Computed values

| compound | space group | system | theory | remark | result |
|---|---|---|---|---|---|
| Bi$_4$F$_{13}$K | I$\bar{4}$ | H$_{\mathrm{i}}$ | HSE | - | transition level (+1/−1) above E$_v$ 4.75 eV; transition level (+1/−1) below E$_c$ 1.85 eV |
| ceria (CeO2) | Fm-3m | Sc on Ce's site next to a vacancy of O | r²SCAN | - | double donor level (+2/+1) above E$_v$ 0.02 eV |
| RbCu2VS4 | Ama2 | N on S's site, site 4b at 0.25 0.3 0.51 | r²SCAN with HSE06 band edges | - | acceptor level (0/−1) above E$_v$ 0.79 eV; acceptor level (0/−1) below E$_c$ 1.36 eV |
| B$_7$Mg | Imma | V$_{\mathrm{B}}$, Wyckoff site 8h, x = 0, y = 0.08, z = 0.18 | HSE | - | double acceptor level (−1/−2) above E$_v$ 1.31 eV; double acceptor level (−1/−2) below E$_c$ 0.85 eV |
| orthorhombic perovskite InO$_3$Pr | - | V$_{\mathrm{In}}$ | HSE | 4f levels left out | transition level (+1/−3) above E$_v$ 1.20 eV; transition level (+1/−3) below E$_c$ 3.00 eV |
| chalcopyrite CuAlS2 | I-42d | interstitial Cu | r²SCAN with HSE06 band edges | further charges may be stable | transition level (+1/−1) above E$_v$ 2.46 eV; transition level (+1/−1) below E$_c$ 0.69 eV |
| Ba2InTaO6 | Fm-3m | F on O's site | r²SCAN with HSE06 band edges | further charges may be stable | donor level (+1/0) above E$_v$ 4.82 eV; donor level (+1/0) below E$_c$ 1.06 eV |
| 3R-Se$_2$W | R3m | H$_{\mathrm{i}}$ | r²SCAN+rVV10 with HSE06 band edges | - | donor level (+1/0) above E$_v$ 1.12 eV; donor level (+1/0) below E$_c$ 0.43 eV |